Calculated properties

rev-vdW-DF2 gives Sb substituting for Te (next to 3 W) in WMoTe4 (P-6m2) (1 in 16) an a of 3.546 Å, a lattice parameter c of 13.79 Å, a mean distance between the dopant and its 3 nearest neighbours of 2.750 Å and a relative change in volume per atom of -1.529 %. PET-MAD-S 1.6+D3(BJ) (machine-learned potential) gives Ga3Se2Te (Cm, No. 8) a V/N of 26.4 Å3/atom. PBE predicts that the (11-20) surface of Cd4SeTe3 (R3m) (11.5 Å film) has a γ_surf of 0.20 J m⁻². PBE predicts that a neutral molybdenum vacancy in rutile MoO2 (supercell of 24 atoms) (remark: doubtful) has an electronic DOS in a window of about ±0.4 eV centered on the Fermi energy of 0.491 states/eV per atom, an electron spin polarization in an energy window around EF of 24.36 %, a net spin magnetic moment per cell of 7.731 Bohr magnetons and a largest on-site spin moment of 1.618 Bohr magnetons. MACE-MPA-0 (machine-learned potential) predicts that CoCu (C2/m, No. 12) has a ΔHf of 0.15 eV per atom. LDA predicts that a two-dimensional structure of BiSbTe3 (C2/m, No. 12) (2 monolayers) has an E_vac − E_VBM of 4.88 eV. HSEsol predicts that As2Br2HfTi (Pm, No. 6) has a computed E_gap of 1.59 eV. r2SCAN predicts that a neutral Ge vacancy (next to 1 Ge and 3 Si) in Ge2Si (P3m1) (24-atom cell, Ge-rich) (remark: doubtful: it includes the strain energy of another functional's geometry) has a defect formation enthalpy ΔHf of 2.93 eV. rVV10 predicts that O substituting for C in C (Fmmm) (1 in 48) has a computed highest occupied to lowest unoccupied eigenvalue gap of 0.000 eV. r2SCANh predicts that HfTiO4 (P-421m) has a computed widest DOS gap near the Fermi level EF of 3.526 eV and a computed highest occupied to lowest unoccupied eigenvalue gap of 3.526 eV. Measurements on HfTiO4 (orthorhombic, Pbcn) find an optical gap of 3.42 eV (film, annealed, indirect allowed transition, XPS Hf:Ti 0.38:0.62, optical absorption). MS2 predicts that cristobalite O2Si(100) (P41212, No. 92) (7.4 Å slab) has an E_vac − E_VBM of 8.09 eV. Measurements on O2Si (amorphous) find an ionisation energy of 9.4 eV. PBE gives a slab cut parallel to the (001) plane of AgLi (approximately 9 Å thick) (remark: doubtful) an electronic DOS in a window of about ±0.2 eV centered on the Fermi energy of 0.267 states/eV per atom. PET-OMat-S (machine-learned potential) gives Al4AuCoMn2 (Pmmm, No. 47) a V/N of 13.6 Å3/atom. PBE+D3 gives Al2AsInLu2(010) (Amm2, No. 38) (8.4 Å slab) (remark: doubtful: it includes the strain energy of another functional's geometry) a γ_surf of 0.93 J m⁻². r2SCAN predicts that the (11-20) surface of SnSi2Ge3 (P3m1) (6.1 Å film, hydrogen-capped) has a surface energy referenced to the bulk and molecular H2 of 0.208 J m⁻². RPBE predicts that AlGaSb2(11-20) (R3m, No. 160) (6.6 Å slab) has a CBM depth below vacuum of 4.57 eV. optB86b-vdW predicts that the (010) surface of TaVP2 (Imm2) (9.9 Å film) has a workfunction of 4.93 eV. r2SCAN gives GaHf(11-20) (P-6m2, No. 187) (10.9 Å slab) an electronic DOS in a window of about ±0.2 eV centered on the Fermi energy of 0.719 states/eV per atom. rev-vdW-DF2 gives a neutral Si vacancy (site 1 of 2) in MoSiC2 (P3m1) (32-atom cell, from the pure elements) (remark: doubtful: it includes the strain energy of another functional's geometry) a defect formation enthalpy ΔHf of 5.83 eV. LDA gives GeInO7ScSi (P1, No. 1) a me* of 0.43 m_0. PBE predicts that the neutral aluminum self-interstitial in 2H-AlN (in the aluminum-rich limit, using a cell of 48 atoms) (remark: doubtful: it includes the strain energy of another functional's geometry) has a defect formation enthalpy ΔHf of 9.93 eV. MACE-MPA-0 (machine-learned potential) gives a neutral Ba vacancy in Ba4As3 (I-43d) (28-atom cell, As-rich) a defect formation enthalpy ΔHf of 1.68 eV. PBE predicts that SnBi2Se3 (Immm) has a V/N of 28.4 Å3/atom. HSE06@PBE predicts that AsGaInP(100) (Pmn21, No. 31) (8.3 Å slab) has an E_vac − E_VBM of 5.54 eV. LDA predicts that a neutral zirconium vacancy in HfO8Si2Zr (I-4, No. 82) (supercell of 60 atoms) has a net spin magnetic moment per cell of 3.998 Bohr magnetons and a largest on-site spin moment of 0.364 Bohr magnetons. r2SCAN+rVV10 gives Cd3MgTe6Zn2 (P31m, No. 157) (remark: doubtful: it includes the strain energy of another functional's geometry) a ΔHf of -0.58 eV per atom. PBEsol predicts that fluorite-type Cl2Eu has a computed E_gap of 0.68 eV. HSE06@PBE predicts that AlAs3Ga2(11-20) (P3m1, No. 156) (4.1 Å slab) has a CBM depth below vacuum of 3.37 eV. PBEsol gives CHfOTi (R3m, No. 160) an a of 3.130 Å and a lattice parameter c of 15.43 Å. PBEsol predicts that a two-dimensional structure of SSeW (remark: doubtful) has a CBM depth below vacuum of 3.29 eV. r2SCAN predicts that BiSbY2 (P4/mmm, No. 123) has a θD from elastic constants of 249.2 K. SevenNet-0 (machine-learned potential) predicts that the (001) surface of In (Im-3m) (13.3 Å film) has a γ_surf of 0.29 J m⁻². Measurements on In (I4/mmm) find a mean surface energy of 0.63 J/m² (generally measured just below the melting point).